DFT results

At the transition-state theory on ωB97M-V//r2SCAN+rVV10 level, the reaction O-H* + TiCl4 → O-TiCl3* + HCl on methylated amorphous SiO2 (a model of SiOCH), with 2.8 Si-CH3 and 1.4 OH per nm² (1.45 nm² cell, gas at 10 Pa) (remark: r2SCAN+rVV10 missed its lab check on sticking probabilities; one patch of a glass that a learned potential made; the slab may have a lower form) shows a log10 of the site-normalized net reaction rate in s⁻¹ at 150 °C, with competing channels neglected of -0.8, a log10 of the site-normalized net reaction rate in s⁻¹ at 250 °C, with competing channels neglected of -0.7, a log10 of the site-normalized net reaction rate in s⁻¹ at 350 °C, with competing channels neglected of -0.6 and a log10 of the site-normalized net reaction rate in s⁻¹ at 450 °C, with competing channels neglected of -0.5. At the r2SCAN+rVV10 level, wurtzite AlN with La on 16.7% of the cation sites ((0001) film at +2% biaxial strain, one quasi-random Al40La8N48 cell, single domain) (remark: this method missed its lab check) shows a clamped-film piezoelectric coefficient d33,f along the film normal of 5.36 pm/V. According to PBEsol + Boltzmann transport with a constant mean free path, CaPd2As2 (I4/mmm) (r2SCAN structure) (remark: the same calculation in r2SCAN missed its lab check) has an ordinary Hall coefficient for B ∥ a and ωcτ ≪ 1 at 295 K (RH < 0 for electrons) of -0.363 ×10⁻¹⁰ m³/C, an initial slope dρ_H/dB of the ordinary Hall resistivity at 295 K for B ∥ c (negative if electron-like) of -0.604 ×10⁻¹⁰ m³/C and an orientationally averaged weak-field ordinary Hall coefficient at 295 K of -0.444 ×10⁻¹⁰ m³/C. At the scalar-relativistic CCSD(T) level, an isolated neutral Zn–Br atom pair (lowest electronic state found, relative to the separate atoms) (remark: not checked against measurements) shows an interaction potential at an internuclear distance of 0.35 Å of 4622.3 eV, an interaction potential at an internuclear distance of 0.4 Å of 3196.7 eV, an interaction potential at an internuclear distance of 0.45 Å of 2301.2 eV, an interaction potential at an internuclear distance of 0.5 Å of 1678.0 eV, an interaction potential at an internuclear distance of 0.6 Å of 939.1 eV and an interaction potential at an internuclear distance of 0.7 Å of 545.6 eV.